Computed values

Formula	Symmetry	System	Method	Remark	Result
LiHSe	Pmc21, #26	in the LiHS lattice	DFT (PBEsol)	without LO-TO splitting	highest phonon wavenumber at q = 0 (without LO–TO splitting) 2294 cm⁻¹
IrCu5	R32	-0.75% biaxial strain in the (10-10) plane	r2SCAN meta-GGA	-	volume per atom 12 Å^3/atom
Hf2IrSi2	P4/mbm	+1.5% shear strain between [100] and [001]	DFT (PBEsol)	-	density of states N(E) averaged over approximately EF ± 0.2 eV 0.413 states/eV per atom; strain energy Es 1.477 meV atom⁻¹; shear stress τ 1.961 GPa
Pd5Ba6O15	R32, #155	-	HSE06 hybrid DFT	doubtful: a missing or small moment may come from starting with too little spin, or none	calculated smallest direct gap 1.265 eV
LiO2I	P42/ncm, #138	-	SevenNet-l3i5+D3(BJ) (machine-learned potential)	-	C44 18.91 GPa; Poisson's ratio (Voigt–Reuss–Hill average) 0.331
AlIn3N3Sb	P3m1, #156	-	r²SCAN+rVV10	-	volume per atom 18 Å^3/atom
Sn7Te	Fm-3m	-	MACE-MPA-0 (machine-learned potential)	-	GH 4.88 GPa; VRH Young's modulus 14.16 GPa; C11 48.41 GPa; C12 47.22 GPa; C44 13.54 GPa; Poisson's ratio (Voigt–Reuss–Hill average) 0.450
Sc4SSe5	C2/m	+0.8% uniaxial strain along [100]	r2SCAN meta-GGA	-	calculated band-gap energy 0.0 eV